Calculated properties

Task: estimate the r²SCAN+rVV10 result for TiO2 in the rutile structure with Y on 2 of the Ti sites and Li on 2 of the interstitial sites in 8 formula units (lowest arrangement found, stress-free, space group Ima2, the ideal rutile cell's axes a ≤ b) (remark: not checked against measurements; functionals disagree on how polar it is; the cell is polar, so this may be a frozen ferroelectric's response; undoped rutile TiO2 comes out much too soft; includes local shifts around the defects).
Answer: ionic contribution to the polarization based on formal charges 21.5 μC/cm²

Q: What does detailed balance with unit sticking on optB88-vdW//rev-vdW-DF2 give for Co(Me-amd)2 adsorbed on Co/Si-terminated CoSi(100) (Me-amd: N,N'-dimethylacetamidinate) (remark: the same calculation in rev-vdW-DF2 missed its lab check on binding energies)?
A: The log10(k_d/s⁻¹) for desorption at 200 °C is -27.4, the log10(k_d/s⁻¹) for desorption at 300 °C is -18.5 and the log10(k_d/s⁻¹) for desorption at 400 °C is -12.3.

Q: What does r²SCAN give for a Ga atom (bonded to 4 O; 2.33 Å from the defect) at interstitial H (charge -1; as a hydroxyl; nearest metals Ga at 2.3 Å, In at 2.4 Å, Ga at 2.4 Å, Ga at 2.6 Å and In at 3.0 Å) in amorphous InGaZnO4 (remark: such values missed their lab check; a learned potential made the glass; metals trap two of the electrons, and in HSE06 such forms are almost never as stable as charge +1; includes a lasting rearrangement of the glass; the sign means little, as η is near 1)?
A: The ⁷¹Ga quadrupolar coupling constant C_Q is 25.6 MHz and the η (EFG) is 0.92.

Q: What does r²SCAN give for Mg,O-codoped wurtzite Al0.67Sc0.33N with 2.08% of the cation sites occupied by Mg and 2.08% of the anion sites by O (stress-free, one quasi-random Al31Sc16MgN47O cell) (remark: not checked against measurements)?
A: The cell parameter a is 3.269 Å and the lattice constant c is 5.009 Å.

Task: estimate the CCSD(T)//ωB97X-D3(BJ) result for the polar dissociation of an isolated ScCl2(NCO) molecule to ScCl2⁺ and NCO⁻ by electron impact (remark: not checked against measurements).
Answer: minimum energy thermochemically required for the reaction at 0 K 8.95 eV

Task: estimate the r²SCAN+rVV10 on rev-vdW-DF2 geometries result for an ordered monolayer of the carboxylic acid C12H24O2 (R-COOH → RCOO* + H*, R = undecyl, H* on a surface anion) on pristine (111) face of Cu2O (3.23 molecules per nm², 1 per cell) (remark: not checked against measurements; a non-stoichiometric surface may be more stable; protons moved, so the layer isn't quite the equation's product; includes a rearrangement of the surface).
Answer: monolayer formation energy per molecule from the uncoated substrate and the vapor (negative values favorable) -2.40 eV

Task: estimate the HSE result for F on O's site next to a vacancy of Al in α-Al2O3 in R-3c (charge 0, spin 1, about C1 symmetry, nucleus: Al with 6 O at 1.84 to 2.00 Å, 1.87 Å from the atom with the most spin) (remark: the isotropic part lacks core polarization).
Answer: ²⁷Al isotropic hyperfine coupling constant -10.0 MHz and ²⁷Al anisotropic hyperfine constant b (A∥ = a + 2b) 0.58 MHz

Q: What does r²SCAN+rVV10 give for a shorted SrRuO3(001)/BaTiO3(001)/SrRuO3(001) MFM stack (tetragonal P4mm ferroelectric, RuO2 electrode termination) (17 cation planes thick, ending in BaO, cubic perovskite SrRuO3 strained to fit the film, abrupt single-domain model, with Sr in place of all the outermost cations at its top interface, polarized toward the top interface, at the interface that the polarization points away from) (remark: not checked against measurements)?
A: The interfacial O–Ru contact density (O in the film, Ru in the electrode) is 6.4 per nm², the length of the shortest contact between oxygen in the film and ruthenium in the electrode is 1.97 Å, the mean separation of film O and electrode Ru atoms in contact across the interface is 1.97 Å, the interfacial Ba–O contact density (Ba in the film, O in the electrode) is 25.4 per nm², the length of the shortest contact between barium in the film and oxygen in the electrode is 2.88 Å and the mean separation of film Ba and electrode O atoms in contact across the interface is 2.88 Å.

Q: What does HSE06 on r²SCAN+rVV10 geometries give for an unsupported (100) nanosheet comprising 6 cationic layers of antipolar Pbca-ZrO2 (indexed on a 10.1 × 5.3 × 5.1 Å cell, with 2 × (O added as a peroxide) on each face per 27 Å² cell) (remark: not checked against measurements)?
A: The surface energy (mean of both faces, relative to the crystal and free O2 at 0 K) is 2.08 J m⁻², the relative energy (references: bulk monoclinic P21/c and free O2, 0 K) is 633.8 meV per cation, the bulk energy of the parent phase with respect to monoclinic P21/c bulk is 55.1 meV per cation, the reaction energy per O added to the bare film as a peroxide from O2 (negative if favourable) is 0.273 eV, the vacuum-level difference ΔE_vac between the two sides (absolute value) is 0.00 eV and the shift in bulk-based ionization potential from the bare-slab value (averaged over both surfaces) is 1.83 eV.

Task: estimate the ωB97M-V//r²SCAN+rVV10 result for the reaction O-H* + Ir(acac)3 → O-Ir(acac)2* + Hacac (first ligand exchange) on hydroxylated monoclinic HfO2(-111), with 2.3 terminal OH and 2.3 bridging OH per nm² (1.31 nm² cell) (remark: not checked against measurements; a structure isn't fully relaxed; that state lies past the path's highest saddle).
Answer: precursor-state adsorption energy before reaction (negative = bound) -2.44 eV

Task: estimate the r²SCAN+rVV10 result for monoclinic (P21/c) ZrO2 with Al on 6.25% of the cation sites and compensating vacancies on 1.56% of the O sites, with the dopants filling adjacent cation planes in turn, normal to the polar phase's b axis (stress-free, Zr30Al2O63 cell) (remark: not checked against measurements).
Answer: shortest edge length of the pseudo-cubic unit cell 5.124 Å, intermediate pseudocubic lattice constant 5.178 Å and longest pseudocubic lattice constant 5.324 Å

Task: estimate the PBE0-D3(BJ)//ωB97X-D3(BJ) result for the gas-phase dissociative electron attachment e⁻ + SiMe3(OH) → SiMe2(OH) + CH3⁻ (remark: not checked against measurements).
Answer: minimum energy thermochemically required for the reaction at 0 K 3.89 eV